DFT results

compound & space group & functional & result \\
\hline
trigonal Mg$_{3}$Ni$_{2}$Rh & P$\bar{3}$m1, no. 164 & DFT (r2SCAN) & nearest neighbours (Mg–Ni) 2.59 Å; nearest neighbours (Mg–Rh) 2.63 Å \\
monoclinic Gd(SO$_{4}$)Cl & P2$_{1}$/c, no. 14 & DFT (r2SCAN) & nearest neighbours (S–O) 1.46 Å; nearest neighbours (Gd–O) 2.29 Å; nearest neighbours (Gd–Cl) 2.76 Å \\
tetragonal BaPdCuSi$_{2}$ & I$\bar{4}$m2, no. 119 & DFT (r2SCAN) & nearest neighbours (Cu–Si) 2.50 Å; nearest neighbours (Pd–Si) 2.50 Å; nearest neighbours (Ba–Pd) 3.35 Å \\
monoclinic Cs$_{2}$MgCd$_{2}$Te$_{4}$ & C2/m, no. 12 & r²SCAN+rVV10 & nearest neighbours (Cd–Te) 2.77 Å; nearest neighbours (Mg–Te) 2.98 Å; nearest neighbours (Cs–Te) 3.85 Å \\
tetragonal Ni$_{2}$CuZn & P4/mmm, no. 123 & DFT (r2SCAN) & nearest neighbours (Ni–Cu) 2.44 Å; nearest neighbours (Ni–Zn) 2.44 Å \\
trigonal Pb$_{5}$Bi$_{2}$S$_{8}$ & P$\bar{3}$m1, no. 164 & r²SCAN+rVV10 & nearest neighbours (Bi–S) 2.74 Å; nearest neighbours (Pb–S) 2.95 Å \\
trigonal RbTb(SeO$_{4}$)$_{2}$ & P$\bar{3}$, no. 147 & DFT (r2SCAN) & nearest neighbours (Se–O) 1.61 Å; nearest neighbours (Tb–O) 2.25 Å; nearest neighbours (Rb–O) 3.19 Å \\
BiTiS2 & P2/c & DFT (r2SCAN) & nearest neighbours (Ti–S) 2.44 Å; nearest neighbours (Bi–S) 2.86 Å \\